DFT results

* Cu4MgCa2 (I4/mcm): HSE calculated energy band gap 0.00 eV
* RbLiH2Cl4 (I222): PBEsol+D3 reciprocal of the direction-averaged inverse hole effective mass 1.642 mₑ, arithmetic mean of the Voigt and Reuss shear moduli 6.80 GPa, isotropic Young's modulus in the Voigt–Reuss–Hill (VRH) scheme 18.01 GPa, isotropic Poisson ratio (VRH) 0.323, longitudinal acoustic velocity (polycrystalline average) 3.397 km s⁻¹, S-wave velocity of the polycrystalline material 1.737 km s⁻¹
* PdPt4Fe5 (110) surface (P4/mmm), 3.8 Å thick: r²SCAN vacuum work function 4.83 eV
* IrI3 (C2/m): HSE (remark: doubtful: it includes the strain energy of another functional's geometry) heat of formation -0.40 eV atom⁻¹
* Rb2TeBr2Cl2I2 (C2/m): r²SCAN S-wave velocity of the polycrystalline material 1.130 km s⁻¹, θD^el 112.1 K
* TaNbRh6 (P4/mmm): r²SCAN calculated energy band gap 0.00 eV
* ordered Si0.5Ge0.5 (010) surface (Cm), H-terminated 3.9 Å slab: DFT-LDA electron affinity (EA) 2.94 eV
* Ga2Al2NP3 (R3m), neutral P vacancy (next to 3 Al and 1 Ga), 32-atom cell, from the pure elements: HSE (remark: doubtful: it includes the strain energy of another functional's geometry) formation energy 3.77 eV
* SnPd2Y (10-10) surface (P63/mmc), 11.8 Å thick: mBEEF vacuum work function 3.59 eV
* ordered Sn0.4375Ge0.125Si0.4375 (P2), gallium replacing tin (site 4 of 5), 1 out of 14: r2SCAN+SOC (remark: doubtful: it includes the strain energy of another functional's geometry) energy of substitution -0.03 eV
* SnZnCs2Se4 (I-42m): GGA-PBEsol calculated energy band gap 1.61 eV
* SnAgScS3 (010) surface (Cmcm), 6.8 Å thick: HSE calculated energy band gap 2.46 eV
* SrAu3Zn2 (P6/mmm), Sn substituting for Zn, 1 in 12: GGA-PBEsol energy of substitution 0.26 eV
* Ga7Ca2Ge (P-4m2), neutral gallium vacancy (site 2 of 5), 30-site supercell: GGA-PBEsol mean outward NN displacement Δr around the defect -0.286 angstrom, maximum host-atom displacement 0.292 angstrom
* In2Sc3YN6 (C2), neutral scandium vacancy (site 3 of 3), 36-atom simulation cell, with respect to the elemental phases: mBEEF (remark: doubtful: it includes the strain energy of another functional's geometry) formation energy 9.50 eV
* GaAg2PdF6 (P-1), neutral helium at an interstitial site, 30-site supercell: r²SCAN (remark: doubtful: the average over energy may be far from the value at the Fermi level itself, and can even change the other way) density of electronic states g(E) within roughly 0.4 eV on either side of the Fermi level 0.263 states/eV per atom
* Cu3Pt4 (R3), gold replacing platinum (site 1 of 2), 1 out of 16: GGA-PBEsol energy of substitution 0.30 eV
* GaZn5Mn2 (Pbam), mercury replacing gallium, 1 out of 4: HISS density of electronic states g(E) within roughly 0.4 eV on either side of the Fermi level 0.289 states/eV per atom, spin polarisation near the Fermi level -33.72 %, total magnetization of the cell 28.44 μB, max. atomic spin moment ms 4.061 μB
* NaAg3ZrSe3S (R3m): GAM reciprocal of the direction-averaged inverse hole effective mass 0.782 mₑ, arithmetic mean of the Voigt and Reuss shear moduli 9.22 GPa, isotropic Young's modulus in the Voigt–Reuss–Hill (VRH) scheme 24.21 GPa, maximum zone-centre vibrational frequency of the computational cell 331.8 cm^-1, formation energy referenced to the P-43m phases of NaAg3ZrSe4 and NaAg3ZrS4 -1.302 meV atom⁻¹, isotropic Poisson ratio (VRH) 0.312
* ScFe4Al8 (I4/mmm), neutral Sc-on-Fe antisite, 26-atom cell, from the pure elements: SCAN+rVV10 (remark: doubtful: it includes the strain energy of another functional's geometry) formation energy 2.20 eV
* MnS (manganese monosulfide) (I-4m2), iron replacing manganese, 1 out of 16: r²SCAN unit-cell edge length a 3.941 angstrom, c-axis lattice parameter 5.444 angstrom, average distance from the dopant site to its 4 nearest neighbors 2.338 angstrom, per-atom volume change ΔV/V0 -0.693 %
* ScZrTi2P2 (I4mm): MACE-MPA-0 (machine-learned potential) min. optical phonon freq. at Γ (imag. as negative) 143.8 cm^-1
* Nb2Ti3C4 (001) surface (C2/m), 19.6 Å thick: DFT-LDA density of electronic states g(E) within roughly 0.2 eV on either side of the Fermi level 0.495 states/eV per atom
* RbSb (010) surface (P21/c), 17.9 Å thick: r²SCAN vacuum work function 2.99 eV